GaBaF5 [P2_12_12_1, #19] was studied in HSE06, where its electronic dielectric constant equals 2.27, its refraction index equals 1.51, its birefringence equals 0.019, its normal-incidence reflectivity from ε∞ equals 0.041 and its high-frequency polarizability α∞ equals 6.91 Å³ per formula unit. Mobile holes (h⁺) in InYBa2S5 [Cmc2_1, #36] was studied in HSE06+SOC, where its Seebeck coefficient at 600 K and a carrier concentration of 1e+18 cm⁻³ equals 661 μV/K, its Seebeck coefficient at 600 K and a carrier concentration of 1e+19 cm⁻³ equals 464 μV/K, its Seebeck coefficient at 600 K and a carrier concentration of 1e+20 cm⁻³ equals 274 μV/K and its Seebeck coefficient at 600 K and a carrier concentration of 1e+21 cm⁻³ equals 123 μV/K. Within r2SCAN, Fe2RbS3 [Cmcm, #63] (at a temperature of 300 K) is found to have a phonon frequency below which 50% of the heat is carried of 73 cm⁻¹ and a phonon frequency below which 90% of the heat is carried of 189 cm⁻¹. Within HSE06+SOC, holes in K2LiBO3 [C2] (remark: The holes are so heavy that they may hop rather than move in bands, which the calculation assumes) is found to have a Seebeck coefficient at 900 K and a carrier concentration of 1e+18 cm⁻³ of 839 μV/K, a Seebeck coefficient at 900 K and a carrier concentration of 1e+19 cm⁻³ of 640 μV/K, a Seebeck coefficient at 900 K and a carrier concentration of 1e+20 cm⁻³ of 442 μV/K and a Seebeck coefficient at 900 K and a carrier concentration of 1e+21 cm⁻³ of 241 μV/K. Within r2SCAN, Ti3N [P6_322, #182] is found to have a plasma frequency along the a axis of 1.3 eV and an ωp (E ∥ c) of 2.6 eV. ZrSrTeO6 [P-31c, #163] (at a temperature of 300 K) was studied in r2SCAN, where its phonon frequency below which 50% of the heat is carried equals 57 cm⁻¹ and its phonon frequency below which 90% of the heat is carried equals 166 cm⁻¹. Within PBEsol+U, La-438 [I4/mmm, #139] is found to have a max. polar LO freq. of 578 cm⁻¹. Within r2SCAN+U, Cr2GaScO6 [R3, #146] (at a temperature of 600 K) is found to have a median heat-carrier MFP of 30 nm, a v_median of heat-carrying phonons of 4.2 km/s and a median relaxation time of heat-carrying phonons of 5.8 ps. spinel CuRh2S4 [Fd-3m] was studied in r2SCAN, where its ΔSC equals 0.47 meV, its superconducting gap spread equals 28 %, its superconducting London penetration depth equals 130 nm, its superconducting coherence length equals 48 nm, its γ (with electron-phonon mass enhancement) equals 20 mJ/(K² mol of formula units) and its spin-summed Fermi-level DOS equals 0.73 per eV per atom. Within r2SCAN+rVV10 and HSE06, PbCl2-type europous chloride is found to have a static dielectric constant of 10.3. BiZnSr2P [P2_1/m, #11] was studied in r2SCAN+SOC (remark: The undoped crystal's own electrons and holes change the coefficient by 10 μV/K or more up to 10¹⁸ per cm³ at 600 K and up to 10¹⁹ at 900 K, and the second set's often at heavier doping and lower temperature too. Those values hang on the gap, and on giving electrons and holes the same relaxation time. r2SCAN usually makes a gap too narrow. HSE06 gives these bands a gap of 0.68 eV), where its undoped electrical conductivity over relaxation time at room temperature equals 0.00041 ×10¹⁸ per Ω m s, its undoped electrical conductivity over relaxation time at 600 K equals 0.092 ×10¹⁸ per Ω m s and its undoped electrical conductivity over relaxation time at 900 K equals 0.68 ×10¹⁸ per Ω m s. Electron transport in BaMg2As2O8 [R-3, #148] was studied in r2SCAN+SOC, where its maximum power factor divided by relaxation time at room temperature equals 2.8 ×10¹⁰ W/(m K² s), its maximum power factor divided by relaxation time at 600 K equals 7.6 ×10¹⁰ W/(m K² s) and its maximum power factor divided by relaxation time at 900 K equals 13 ×10¹⁰ W/(m K² s).